Simulation summary

transition-state theory on rev-vdW-DF2//r2SCAN+rVV10 predicts that HfCl4 adsorbed on a full inhibitor layer of bis(dimethylamino)dimethylsilane (bound by SiMe2(NMe2)2 + H* → SiC4H12N* + C2H7N; 1.8 per nm²) on amorphous Al2O3 with 7.2 OH/nm² (supercell area of 1.11 nm²) (remark: not checked against measurements; one patch of a glass that a learned potential made; the slab has a lower form; with estimated vibrations) has an Arrhenius activation energy for molecular desorption (250 °C) of 0.92 eV, a log10 of the rate coefficient for molecular desorption in s⁻¹ at 150 °C of 7.8, a log10 of the rate coefficient for molecular desorption in s⁻¹ at 250 °C of 9.9 and a log10 of the rate coefficient for molecular desorption in s⁻¹ at 350 °C of 11.3.
r2SCAN meta-GGA gives silver hopping between interstitial positions in hexagonal N1 Ta1 [#187] a net atomic charge of Ag from Bader analysis, lowest-energy state of -0.65 e, a local magnetic moment on Ag in the most stable configuration of 0.09 μ_B, a ΔV_rel (ground state) of 26.6 Å^3, a closest Ag-N contact in the lowest-energy structure of 2.00 Å and a closest Ag-Ta contact in the lowest-energy structure of 2.42 Å.
r2SCAN on HSE06 geometries gives interstitial Hf in diamond cubic Si [Fd-3m] (charge 0, spin 1, about C3v symmetry, nucleus: Si with 4 Si at 2.35 to 2.36 Å, 5.95 Å from the atom with the most spin, mean of 6 alike) (remark: the ground state is unsure; sensitive to the k-mesh; the isotropic part lacks core polarization) a Si-29 contact hyperfine constant of -7.02 MHz and a ²⁹Si dipolar hyperfine coupling T (A∥ = a_iso + 2T) of -0.44 MHz.
LDA on r2SCAN+rVV10 geometries gives the short-circuited TiB2/wz-AlN/TiB2 heterostructure (B-terminated electrodes, all layers (0001)-oriented) (film thickness 8 cation planes, AlB2-structured TiB2 strained in-plane to match the film, atomically sharp interfaces, single-domain state) (remark: not checked against measurements) a normal component of the electric field within the film (negative if directed against the polarisation) of 6.6 MV/cm.
r2SCAN meta-GGA gives an O atom (bonded to 2 Ga and 1 Zn at 1.83 to 2.01 Å) in low-density non-crystalline InGaZnO4 (mass density 5.24 g/cm³) (quenched sample no. 7, free of defects) (remark: such values missed their lab check; a learned potential made the glass) a ¹⁷O quadrupole coupling constant (C_Q) of 5.05 MHz and an asymmetry parameter of the nuclear quadrupole interaction of 0.28.
r2SCAN+rVV10 gives one Hf atom on free-standing pristine monolayer 1H-MoSe2 (at the transition state for passing through) (remark: the top is a crossing of two electronic states; a lower path may be missing; the highest hop lies on one face, not in the crossing) an E_def(sheet) of 1.08 eV.
r2SCAN+rVV10 gives the reaction O-H* + MoO2Cl2 → O-MoO2Cl* + HCl on a-WO3 with 4.1 OH/nm² (W native oxide model) (supercell area of 1.46 nm²) (remark: this method missed its lab check on barriers; a lower path may exist; one patch of a glass that a learned potential made; other bonds change too) a barrier height measured from the adsorbed state of 0.47 eV and a ΔETS (vs. separated reactants) of -0.29 eV.
HSE06 on r2SCAN geometries predicts that an H that isn't a hydroxyl's at an O vacancy holding one H (charge 0; with one electron trapped on metals) in amorphous Ga-Zn oxide (Ga:Zn = 1:1) (remark: not checked against measurements; a learned potential made the glass; such forms are almost never the stable ones; some sites may ionize in a larger cell) has an A_iso(¹H) (avg. of 19 sites) of 54 MHz, a min a_iso(¹H) over 19 sites of 3 MHz, an isotropic ¹H HFCC (max. of 19 sites) of 253 MHz, a standard deviation (1σ) of the ¹H isotropic hyperfine coupling constant over 19 sites of 65 MHz, an isotropic ¹H hyperfine coupling (mean over the 4 sites where it's bonded to 2 Ga) of 84 MHz and an isotropic ¹H hyperfine coupling (mean over the 9 sites where it's bonded to 1 Ga and 1 Zn) of 62 MHz.
LAK + Boltzmann transport with a constant mean free path predicts that orthorhombic Ga1 Ni2 Y2 [#71] (structure optimized with r2SCAN, axes chosen so that c > b > a) (remark: not checked against measurements) has a transverse orbital magnetoresistance Δρ/ρ at Bλ = 100 T nm (averaged over three axes) of 1.5 %, a transverse orbital magnetoresistance Δρ/ρ at Bλ = 1000 T nm (averaged over three axes) of 34 %, a three-axis-averaged longitudinal orbital magnetoresistance at Bλ = 100 T·nm of 0.93 % and a three-axis-averaged longitudinal orbital magnetoresistance at Bλ = 1000 T·nm of 18 %.
r2SCAN + T-matrix and Boltzmann transport predicts that H_i in 4H-SiC [#186] (4H polytype, -1 charge state, defect concentration 1×10²⁰ cm⁻³, free-carrier scattering neglected, RTA at 300 K) (remark: this method missed its lab check on dopants that give free carriers; the defect's scattering is probably a little low) has a phonon frequency at 50% cumulative lattice thermal conductivity of 3.7 THz and a phonon mean free path ℓ at which the normalised accumulated κ is 50% of 990 nm.
rev-vdW-DF2//r2SCAN+rVV10 gives the etch step *Hf + *OH + HCl(g) + H2O(g) → *Hf-Cl + H2O(g) + H2O(g) (HCl turning OH into H2O, with H2O as the proton's relay) on monoclinic HfO2(001), hydroxylated, with 7.6 bridging OH groups per square nanometre (cell area 1.06 nm²) (remark: not checked against measurements) a reaction energy at infinite separation of both reactants and products of 0.20 eV, a ΔE_rxn (separated reactants → separated products, most favourable site found) of 0.08 eV and an energy of the adsorbed products relative to the separated reactants, before desorption of -1.58 eV.
r2SCAN+rVV10//rev-vdW-DF2 predicts that the reaction Ru(chd)(CO)3* + O* → Ru(CO)3* + cyclo[CH(O)CH2CH2CHCHCH]* on Ru(0001) (chd: 1,3-cyclohexadiene) (remark: the same calculation in rev-vdW-DF2 missed its lab check; only an estimate, as no saddle converged) has an activation energy Ea (reference: reactants adsorbed separately) of 2.90 eV.
rev-vdW-DF2 with HSE06 band edges predicts that Al_Mo in 3R-MoS2 [#160] (atoms exchanged with reservoirs of the pure elements) (remark: not checked against measurements) has a defect formation enthalpy with the Fermi energy at midgap of 2.78 eV and a stable charge state q at midgap EF of -1 e.
rev-vdW-DF2 gives PF* → F* + P* on Co(0001) (remark: not checked against measurements) a reaction energy at infinite separation of the adsorbed species of -0.13 eV.
ωB97M-V/SMD//B3LYP-D4 gives the intermediate in the aqueous cleavage of the Si-N bond of Si(OH)3-NHSi(OH)3 (a cluster model of silicon nitride) by HF with H3O⁺ (3 further explicit waters, etchant at 1 mol/L, its parts already together, associative path; at this point: adduct) a WBI(Si–N_leaving) of 0.40, an IAO atomic charge at the Si centre of 1.92 e, a leaving-nitrogen IAO charge of -0.96 e and a Wiberg bond order (WBO) of the new silicon–fluorine bond of 0.54.
rev-vdW-DF2 predicts that an ordered monolayer of the phosphonic acid C12H27O3P (R-PO(OH)2 → RPO3* + H2, R = dodecyl) on bare Cu(111) (remark: not checked against measurements; a small difference, which magnifies errors) has an energy change per molecule added on taking the packing density from 3.64 to 4.55 per nm² (negative if energy is released) of -3.0 eV.
r2SCAN meta-GGA gives brittle cleavage parallel to the (001) crystallographic plane of orthorhombic Ni1 Si1 [#62] (MnP structure, setting with c > a > b, interlayer spacing 0.93 Å at the cut, Si termination on both surfaces) (remark: not checked against measurements) a work of cleavage into two relaxed (1×1) surfaces of 4.14 J m⁻², a rigid decohesion energy (sum over both surfaces, no relaxation) of 4.39 J m⁻², an ideal cleavage strength (rigid separation) of 30.7 GPa, a crack opening at the maximum of the traction–separation curve of 0.6 Å and an unrelaxed cleavage energy per broken bond of 0.59 eV.
r2SCAN-D4/SMD//B3LYP-D4 predicts that HCl-induced Ge–O bond rupture in the germanium model cluster GeH(GeH3)2–OH in aqueous media (associative reaction path, 1 M etchant as a preformed complex, 3 added explicit waters) (remark: this method missed its lab check; no saddle was found, so a constrained structure stands in for it) has a Gibbs energy of the Ge–O cleavage transition state (TS2) at 25 °C measured from the reactants at infinite separation of 3.5 kJ/mol.
ωB97M-V//ωB97X-D3(BJ) gives the gas-phase ion-pair dissociation e⁻ + CF3CHF → CF3CF⁺ + H⁻ + e⁻ (parent molecule: 1,2,2,2-tetrafluoroethyl radical) (remark: not checked against measurements) a 0 K thermochemical threshold energy of 13.66 eV.
ωB97M-V//ωB97X-D3(BJ) predicts that the gas-phase dissociation CH2=CMeCOOMe⁻ → CH3OC(O)CCH2 + CH3⁻ (parent molecule: methyl methacrylate) (remark: not checked against measurements; the ion is at best metastable) has a reaction energy for dissociation at 0 K of 4.17 eV.
ωB97M-V//ωB97X-D3(BJ) gives the fragmentation of gaseous CoFCl⁺ to CoF⁺ and a neutral Cl atom (remark: not checked against measurements) a reaction energy for dissociation at 0 K of 2.07 eV.
optB86b-vdW on r2SCAN geometries predicts that Ni_Ti in tetragonal N1 Ti2 [#136] (remark: not checked against measurements) has a solution energy of Ni relative to bulk Ni and bulk Ti of 2.51 eV.
r2SCAN meta-GGA gives an In atom (with a share of the trapped electrons; neighbours O at 2.09, 2.10, 2.13 and 2.37 Å; nearest metal In at 2.98 Å; 3.73 Å from the defect) at interstitial H (charge -1; as a hydroxyl; nearest metals In at 2.6 Å, In at 2.8 Å, In at 2.8 Å, In at 2.9 Å and Ga at 3.0 Å) in indium gallium oxide (amorphous, 3 In per 1 Ga) (remark: a learned potential made the glass; the structure isn't a minimum in HSE06; it may ionize in a larger cell; metals trap two of the electrons, and in HSE06 such forms are almost never as stable as charge +1; includes a lasting rearrangement of the glass) a change in s-orbital occupation in the atomic sphere relative to the same atom in the defect-free structure of 0.08.
a collision-limit estimate on CCSD(T)//PBE0-D3(BJ) predicts that the gas-phase reaction Si(SiH3)F3 → Si(SiH3)F2 + F (remark: not checked against measurements) has a log10 of an upper bound on the high-pressure rate constant in s⁻¹ at 200 °C of -55.6, a log10 of an upper bound on the high-pressure rate constant in s⁻¹ at 300 °C of -42.8 and a log10 of an upper bound on the high-pressure rate constant in s⁻¹ at 400 °C of -33.7.
HSE06-D3(BJ)//r2SCAN+rVV10 gives the etch step *SnF + HCl(g) → *SnF-Cl + H (on 1 F) (HCl splitting its H-Cl bond) on fluorinated rutile SnO2(110), with 4.7 terminal F and 4.7 bridging F per nm² (1.29 nm² cell) (remark: not checked against measurements; other bonds change too; sensitive to the slab's thickness) an energy change for the same dissociation on going from isolated reactants to the most stable product identified (whose bonding need not match the equation) of 1.13 eV.
ωB97M-V/SMD//B3LYP-D4 predicts that HF2⁻ attack on a SiH(GeH3)2-GeH3 cluster representing SiGe with Si–Ge bond rupture in aqueous medium (3 extra explicit H2O, [etchant] = 1 M, associative pathway) (remark: this method missed its lab check) has an electronic energy ΔE of the prereaction complex referenced to the free reactants of -25.0 kJ/mol, a ΔEel(separated reactants → TS1, Si–F formation + 2 H transfers) of 14.2 kJ/mol, a relative electronic energy of the first intermediate (adduct, separated reactants = 0) of 0.6 kJ/mol, a ΔE_elec of INT2 (bond broken, new group on the center) vs. separated reactants of 30.1 kJ/mol, an electronic energy of the third transition state relative to the separated reactants (Si-F forms and H transfer) of 35.7 kJ/mol and an electronic energy of the third intermediate relative to the separated reactants (with the bond broken and a new group on the center) of 25.0 kJ/mol.
DFT (PBEsol) gives polar orthorhombic (Pca21) HfO2 with Ti on 6.25% of the cation sites ((111) film at 0% biaxial strain, one quasi-random Hf30Ti2O64 cell, single domain, axis 1 the long one and 3 along the polarization as counted from fluorite) (remark: not checked against measurements) a piezoelectric constant e33 of -1.51 C/m², a piezoelectric constant e31 of -2.10 C/m², a piezoelectric constant e32 of -1.70 C/m², a piezoelectric constant e15 of -0.38 C/m² and a piezoelectric constant e24 of 0.70 C/m².
RPBE//rev-vdW-DF2 gives the formation of Mo(CO)4* and NH* from Mo(NH)(CO)4* on the Mo/N-terminated (001) facet of β-phase Mo2N (remark: this method puts whole depositions too far uphill; a bond is so stretched that an adsorbate may be little more than its pieces; a ligand is bound by another atom than usual) a reaction energy at infinite separation of the adsorbed species of 0.11 eV.
a collision-limit estimate on ωB97M(2)//PBE0-D3(BJ) predicts that the gas-phase reaction Ti(NMe2)3(OSiH3) → Ti(NMe2)3 + OSiH3 (remark: not checked against measurements) has a log10 of an upper bound on the high-pressure rate constant in s⁻¹ at 200 °C of -40.2, a log10 of an upper bound on the high-pressure rate constant in s⁻¹ at 300 °C of -29.9 and a log10 of an upper bound on the high-pressure rate constant in s⁻¹ at 400 °C of -22.7.
B3LYP-D4/C-PCM predicts that the second transition state in the aqueous cleavage of the Si-Si bond of SiH3-SiH3 (a cluster model of silicon) by OH⁻ (3 further explicit waters, etchant at 1 mol/L, associative path; at this point: Si-Si breaks) has a d(Si–Si) for the bond to the leaving group of 2.697 Å and an abs(ν_imag) of 110 cm-1.
ωB97X-D3(BJ) predicts that gaseous FeCp(OH)⁻ (quartet, anion of: (cyclopentadienyl)(hydroxo)iron) has a zero point energy (ZPE) of 2.551 eV.
ωB97M-V//ωB97X-D3(BJ) gives the gas-phase dissociative ionization e⁻ + toluene → CH2Ph⁺ + H + 2 e⁻ a 0 K thermochemical threshold energy of 11.00 eV.